Simulation summary

Calculations on Ta5V [Cmmm] with DFT-PBEsol yield a density of 15.60 g/cm³, an energy above competing phases of 62 meV/atom and a states at Fermi level of 1.37 per eV per atom. With DFT-r2SCAN, we obtain for Tb(CN₂)F [Cmcm] a density of 6.13 g/cm³ and an energy above competing phases of 16 meV/atom. With DFT-r2SCAN, we obtain for ZrTa₂N [I4/mmm] a density of 12.37 g/cm³, an energy above competing phases of 22 meV/atom, a cohesive energy of 7.52 eV/atom and a states at Fermi level of 0.40 per eV per atom. With DFT-r2SCAN, we obtain for rock-salt SnS a density of 5.10 g/cm³, a cohesive energy of 3.50 eV/atom and a states at Fermi level of 0.013 per eV per atom. Experiment gives SnS (Pnma) a cohesive energy of 682 kJ/mol, or 3.53 eV per atom (heats of formation). Experiment gives SnS (herzenbergite, Pnma) a density of 5.22 g/cm³. Calculations on Co₂Si₃ [P3̄m1] with DFT-r2SCAN yield a density of 5.81 g/cm³, an energy above competing phases of 60 meV/atom, a cohesive energy of 5.06 eV/atom and a states at Fermi level of 0.32 per eV per atom. Calculations on BaMn2Fe4O11 [Cc] with r²SCAN+U yield a density of 5.47 g/cm³ and an energy above competing phases of -15 meV/atom. Calculations on Bi3InS6 [P21/m] (no spin) with r²SCAN+rVV10 yield a density of 6.12 g/cm³ and a cohesive energy of 3.37 eV/atom. Calculations on Ca₄MnS₅ [I4̄] with r²SCAN+rVV10 yield a density of 2.18 g/cm³, an energy above competing phases of 307 meV/atom and a cohesive energy of 4.67 eV/atom. With r²SCAN+rVV10, we obtain for Sc₂BiO [P4/nmm] a density of 7.05 g/cm³, an energy above competing phases of 40 meV/atom, a cohesive energy of 5.49 eV/atom and a states at Fermi level of 0.45 per eV per atom. Calculations on Ge3P4 [P-43m] with DFT-r2SCAN yield a density of 3.98 g/cm³, an energy above competing phases of 45 meV/atom and a cohesive energy of 3.57 eV/atom. Calculations on Zr₁₀NiSnSb₄ [I422] with DFT-r2SCAN yield a density of 7.58 g/cm³, an energy above competing phases of 22 meV/atom, a cohesive energy of 5.37 eV/atom and a states at Fermi level of 0.67 per eV per atom. With DFT-r2SCAN, we obtain for Ba6PtCu [R-3] a density of 4.36 g/cm³, an energy above competing phases of 32 meV/atom and a cohesive energy of 2.99 eV/atom. Calculations on arsenopyrite-type RuAsS with DFT-r2SCAN yield a density of 7.09 g/cm³, an energy above competing phases of -22 meV/atom and a cohesive energy of 4.63 eV/atom. Measurements on it find a density of 7.08 g/cm³ (ruarsite). Calculations on CeCr2Si2C [P4/mmm] with DFT-r2SCAN yield a density of 6.06 g/cm³, an energy above competing phases of -36 meV/atom, a cohesive energy of 5.09 eV/atom and a states at Fermi level of 0.75 per eV per atom. With DFT-r2SCAN, we obtain for Ta₂Co₆B [Fm3̄m] a density of 12.06 g/cm³, an energy above competing phases of 92 meV/atom, a cohesive energy of 5.73 eV/atom and a states at Fermi level of 0.46 per eV per atom. With DFT-r2SCAN, we obtain for LaMg4Rh2 [P42/mnm] a density of 5.13 g/cm³, an energy above competing phases of 16 meV/atom, a cohesive energy of 3.54 eV/atom and a states at Fermi level of 0.36 per eV per atom. Calculations on PbGa₂O₄ [Ama2] with r²SCAN+rVV10 yield a density of 6.55 g/cm³, an energy above competing phases of 20 meV/atom and a cohesive energy of 4.81 eV/atom. Calculations on ZrGe₂ [Cmcm] with DFT-r2SCAN yield a density of 7.17 g/cm³, an energy above competing phases of -43 meV/atom, a cohesive energy of 5.11 eV/atom and a states at Fermi level of 0.26 per eV per atom. With DFT-r2SCAN, we obtain for K₃Y(BO₃)₂ [Pnnm] a density of 3.05 g/cm³, an energy above competing phases of -44 meV/atom and a cohesive energy of 5.71 eV/atom. With DFT-r2SCAN, we obtain for TiMoN₂ [R3̄m] a density of 7.32 g/cm³, an energy above competing phases of 159 meV/atom, a cohesive energy of 6.06 eV/atom and a states at Fermi level of 0.50 per eV per atom. Calculations on Y₄SiSe₃ [I4/mmm] with DFT-r2SCAN yield a density of 5.30 g/cm³, an energy above competing phases of -2 meV/atom, a cohesive energy of 5.43 eV/atom and a states at Fermi level of 0.34 per eV per atom. Calculations on RbCu₂VS₄ [Ama2] with DFT-r2SCAN yield a density of 3.54 g/cm³, an energy above competing phases of -19 meV/atom and a cohesive energy of 4.11 eV/atom. Calculations on Zr₂PS₂ [R3̄m] with DFT-r2SCAN yield a density of 4.24 g/cm³, an energy above competing phases of 30 meV/atom, a cohesive energy of 5.80 eV/atom and a states at Fermi level of 0.35 per eV per atom. Calculations on Ni5O6 [C2/m] with DFT-r2SCAN yield a density of 6.21 g/cm³, an energy above competing phases of 44 meV/atom and a cohesive energy of 4.77 eV/atom.